Simulation summary

Calculations on N on the C site paired with a Si vacancy defect in 4H-SiC (4H polytype, charge -1, spin 1, on the hexagonal site of C and the quasi-cubic site of Si, about Cs symmetry, nucleus: Si with 4 C at 1.82 to 1.90 Å, 1.82 Å from the atom with the most spin, mean of 2 alike, the lower in isotropic coupling's size of 2 such) with DD-PBE0 on HSE06 geometries yield a Voronoi spin population of the atom of 0.003 electrons.
Calculations on one F atom replacing one O atom in a-InGaZnO4 cooled at a rate of 270 K ps⁻¹ (at an O site originally bonded to Ga at 1.88 Å, Ga at 1.91 Å, Zn at 2.09 Å, In at 2.28 Å) with r2SCAN (remark: a learned potential made the glass; not checked against measurements; one site in one model; may include the glass's own relaxation; the ion has left its site, so it's more like an interstitial near a neutral vacancy; includes a lasting rearrangement of the glass) yield a transition level ε(−/+) measured down from the CBM of -0.80 eV.
Calculations on Mg on Hf's site next to interstitial H in HfZrO4 [Pc] (polar orthorhombic phase, Hf and Zr in alternate (001) planes, charge -1) with r2SCAN (remark: such values missed their lab check) yield a ΔEB(O 1s) w.r.t. perfect bulk (initial-state approx., 1 atom, 1.2 Å from defect center) of 0.96 eV, a ΔEB(O 1s) w.r.t. perfect bulk (initial-state approx., 1 atom, 1.8 Å from defect center) of -0.45 eV, a ΔEB(O 1s) w.r.t. perfect bulk (initial-state approx., 1 atom, 2.0 Å from defect center) of -0.52 eV, a ΔEB(O 1s) w.r.t. perfect bulk (initial-state approx., 1 atom, 2.8 Å from defect center) of -0.57 eV, an O 1s binding energy shift from the defect-free crystal in the initial-state approximation, for one atom 2.9 Å from the defect centre (lower value of 2 site types at this distance) of -0.62 eV and an initial-state O 1s core-level binding energy shift relative to the pristine crystal for an atom 2.9 Å from the defect center (higher value of 2 inequivalent site types at that distance) of -0.51 eV.
Calculations on the appearance of F⁺ from gaseous RuHF3 under electron impact (co-products: RuHF2 + 2 e⁻) with CCSD(T)//ωB97X-D3(BJ) (remark: not checked against measurements; a ground state's spin is unsure) yield a thermodynamic threshold energy at 0 K of 20.44 eV.